the crystalline V3ZrC4/a-Al2O3 interface was studied in r2SCAN (remark: a learned potential made the glass), where its work function Φ of the detached electrode equals 3.711 eV and its unrelaxed W_ad equals 1.142 J m⁻².
CoAl(110) on LiCl(001) was studied in r²SCAN+rVV10, where its interface distance d_int equals 2.65 Å.
Within r2SCAN, S_Ge or S_Si substitutional defect at the Ti5Si3(0001)/Si0.5Ge0.5(111) interface (1.88×10¹⁴ per cm²) (remark: another sort of site lies lower; a lone dopant may differ; an idealized interface; this method failed its lab check) is found to have a ΔΦ_Bn (doped − undoped) of -0.03 eV.
Sn(100) on Sr-ended SrSnO3(010) (orthorhombic perovskite structure) was studied in r²SCAN+rVV10, where its interface distance d_int equals 2.77 Å.
Within r²SCAN+rVV10, HfB2(10-11) (P6/mmm)/B6As(10-11) (R-3m) (remark: this method failed a lab check: work of separation) is found to have a work of separation of 2.29 J m⁻².
Within r2SCAN, PtSi/InAlP2(001) is found to have an interface energy per unit area of 0.69 J m⁻².
CoGa(111) (Pm-3m)/RbHoO2(0001) (R-3m) was studied in r²SCAN+rVV10 (remark: this method failed a lab check: work of separation), where its work of separation equals 0.47 J m⁻².
the crystalline TaAlC2/a-HfO2 interface, interfacial oxygen 7 nm⁻² was studied in r2SCAN (remark: a learned potential made the glass), where its work function Φ of the detached electrode equals 5.498 eV.
Within r²SCAN+rVV10, ZnS(100) (F-43m)/Sr3As4(110) (Fdd2) is found to have a work of separation of 0.79 J m⁻², a shortest film–substrate distance of 2.37 Å and an interfacial dipole shift of 1.45 eV.
SiO2(001) (I-42d)/GaP(100) (F-43m) was studied in r²SCAN+rVV10, where its shortest film–substrate distance equals 1.67 Å.
Within r²SCAN+rVV10, Cu2SiSe3(010) (Cc)/HfSe2(0001) (P-3m1) is found to have a work of separation of 0.22 J m⁻², a shortest film–substrate distance of 3.45 Å and an interfacial dipole shift of -0.19 eV.
Within r²SCAN+rVV10, I-42d CdSnAs2(110) on F-43m CdSe(110) is found to have a work of separation of 1.07 J m⁻², a shortest cross-interface distance d_min of 2.58 Å and a potential step due to the interface dipole of -0.22 eV.
the largely disordered Ba/a-HfO2 interface, interfacial oxygen 2 nm⁻² was studied in r²SCAN with HSE06 band edges (remark: a learned potential made the glass; doubtful), where its p-type Schottky barrier height equals 4.62 eV.
Within r²SCAN+rVV10 with HSE06 band edges, NiAl(110) on LiCl(110) (rock salt structure) is found to have an n-type Schottky barrier height of 3.90 eV.
P6/mmm TiB2(0001) on Pnma SrCO3(001) was studied in r²SCAN+rVV10 (remark: this method failed a lab check: work of separation), where its work of separation equals 1.82 J m⁻².
LaOCl(001) (P4/nmm)/ML InSe was studied in r²SCAN+rVV10 (remark: this method missed its lab check), where its out-of-plane static dielectric constant of the film equals 10.5.
Au3Cu/AlGaAs2(110) was studied in r²SCAN with HSE06 band edges (remark: this method failed its lab check), where its n-type Schottky barrier height equals 1.17 eV and its p-type Schottky barrier height equals 0.57 eV.
Within r²SCAN with HSE06 band edges, VB2/3C-SiC(110) (remark: this method failed its lab check) is found to have an n-type Schottky barrier height of 0.63 eV and a p-type Schottky barrier height of 1.59 eV.
HfO2(010) (Pbca)/Ru(10-11) (P6_3/mmc) was studied in r²SCAN+rVV10 (remark: this method missed its lab check), where its out-of-plane static permittivity of the film's bulk crystal equals 22.4 and its bulk high-frequency dielectric constant of the film material along the film normal equals 4.88.
CdSe/CdS0.625Te0.375 on GaSb(001) was studied in HSE06 + SOC, where its CBO (CdS0.625Te0.375 relative to CdSe) equals 0.214 eV, its VBO (CdSe relative to CdS0.625Te0.375) equals -0.305 eV, its calculated E_g(CdSe) equals 1.388 eV and its calculated E_g(CdS0.625Te0.375) equals 1.297 eV.
Ca4Bi2O(001) (I4/mmm) covered by BaNiO3(11-20) (P6_3/mmc) was studied in r²SCAN+rVV10 with HSE06 band edges, where its VBO (BaNiO3 relative to Ca4Bi2O) equals -3.01 eV and its CBO (BaNiO3 relative to Ca4Bi2O) equals -0.73 eV.
Mo on SiGe(001) was studied in r²SCAN with HSE06 band edges, where its n-type Schottky barrier height equals 0.73 eV and its p-type Schottky barrier height equals 0.31 eV.
Within r²SCAN+rVV10 with HSE06 band edges, SiC(110) (F-43m) covered by LaCuOS(001) (P4/nmm) is found to have a VBO (LaCuOS relative to SiC) of 0.27 eV and a CBO (LaCuOS relative to SiC) of 0.90 eV.
Within r²SCAN+rVV10, P-3m1 Ta2C(10-10) on I4/mcm Co2B(101) is found to have a work of separation of 6.08 J m⁻², a shortest film–substrate distance of 2.24 Å and a ΔΦ (Ta2C relative to Co2B) of -0.16 eV.
InTaO4(010) (P2/c) covered by Fe2O3(10-11) (R-3c) was studied in r²SCAN+rVV10 with HSE06 band edges, where its VBO (Fe2O3 relative to InTaO4) equals 1.06 eV and its CBO (Fe2O3 relative to InTaO4) equals -0.86 eV.
Within r²SCAN with hybrid band edges, a-Al0.6Sc0.4O1.5 on top of GaSb (remark: a learned potential made the glass; this method failed its lab check) is found to have a CBO (Al0.6Sc0.4O1.5 relative to GaSb) of 2.266 eV and a VBO (GaSb relative to Al0.6Sc0.4O1.5) of 3.733 eV.
Within r²SCAN with HSE06 band edges, CrP2/ZnO(10-10) (remark: this method failed its lab check) is found to have an n-type Schottky barrier height of -0.03 eV and a p-type Schottky barrier height of 2.53 eV.
P4/mbm Hf3Si2(100) on P63mc InN(10-10) was studied in r²SCAN+rVV10 (remark: this method failed a lab check: work of separation), where its work of separation equals 3.37 J m⁻².
Within r²SCAN with HSE06 band edges, LaIr5/InGaP2(001) (remark: this method failed its lab check) is found to have an n-type Schottky barrier height of 0.67 eV and a p-type Schottky barrier height of 1.07 eV.
TiH2/GaN(000-1) was studied in r2SCAN, where its interface energy per unit area equals -1.75 J m⁻².
Within r²SCAN with HSE06 band edges, YGa2/6H-SiC(000-1) (remark: this method failed its lab check) is found to have an n-type Schottky barrier height of 1.66 eV and a p-type Schottky barrier height of 1.25 eV.
Within r²SCAN+rVV10, the ML GaSe/Rh(100) interface is found to have a work per unit area to rigidly separate the interface of 1.312 J m⁻², a vertical distance between the monolayer and the surface of 2.251 Å, a WF of the contact of 5.190 eV and a vacuum level with the sheet relative to that without it of -0.772 eV.